Calculated properties

Formula & Space group & Case & Method & Remark & Result \\
\hline
4H-carborundum & - & F$_{C}$-P$_{Si}$ complex, ground-state configuration in each charge state & DD-r²SCAN & not checked against measurements & relaxation volume in charge state 0 5.6 Å^3; slope of the defect formation energy versus biaxial strain in the (001) plane (tensile positive) for charge state 0 30 meV/%; dE_f/dε for uniaxial stress ∥ [100] (ε > 0 in tension, q = 0, min. over orientations) -75 meV/%; maximum ∂E$_{form}$/∂ε over orientations, uniaxial tension along [100] with lateral relaxation, charge state 0 160 meV/% \\
Nb (niobium metal) & Im$\bar{3}$m, No. 229 & H$_{i}$, in the lowest-energy configuration along its migration path & RPBE & the same calculation in PBEsol missed its lab check & trace of the relaxation volume tensor 3.2 Å^3 \\
rutile GeO2 & P42/mnm & Ga on Ge's site, in its lowest form at each charge & DD-r²SCAN & not checked against measurements & charge-state -1 relaxation volume, Fermi level pinned to the valence band edge 3.1 Å^3; defect relaxation volume in charge state -1 at E$_F$ = E$_{CBM}$ -5.2 Å^3; strain derivative of the defect formation energy, dE_f/dε, for biaxial tension in the (001) plane, q = -1, E$_F$ at the VBM -64 meV/%; dE_f/dε (uniaxial stress ∥ [100], tensile ε > 0, q = -1, E$_F$ = E$_{VBM}$) -17 meV/% \\
HfZrO4 & Pc & N on O's site next to a vacancy of O, an ordered alloy, in its lowest form at each charge & HSE06 & not checked against measurements & charge-state +1 relaxation volume, Fermi level pinned to the valence band edge 1.4 Å^3; defect relaxation volume in charge state +1 at E$_F$ = E$_{CBM}$ 3.2 Å^3; strain derivative of the defect formation energy, dE_f/dε, for biaxial tension in the (001) plane, q = +1, E$_F$ at the VBM 33 meV/%; dE_f/dε (uniaxial stress ∥ [100], tensile ε > 0, q = +1, E$_F$ = E$_{VBM}$) 10 meV/% \\